DFT results

Mn2ZrCSi [Cmcm, orthorhombic], titanium dopant on a manganese site, 1/12 substitution by N12 → density of states within about 0.4 eV of the Fermi energy 0.731 states/eV per atom, spin polarization ratio near the Fermi energy -2.95 %, total spin moment ms of the cell 8.786 μB, maximum atom-resolved spin moment 1.058 μB
intermetallic Y3Pd2 [P4/mbm, tetragonal], (100) slab, 15.4 Å slab by MS-PBEl (remark: doubtful: it includes the strain energy of another functional's geometry) → surface energy per unit area 1.19 J m-2
ordered Mg0.4Zn0.6S [I-4m2, tetragonal], neutral oxygen interstitial, 50-site supercell by HSE06 → maximum host-atom displacement Δr_max 0.576 angstrom
Mg2SSe [I-42d], I substituting for S, 25% I by M06-SX (remark: doubtful: the run may have ended in a false, metastable or unconverged electronic or spin state) → calculated widest gap in the density of states around EF 3.044 eV, calculated HOMO-LUMO gap 0.000 eV, total spin moment ms of the cell 0.500 μB, maximum atom-resolved spin moment 0.021 μB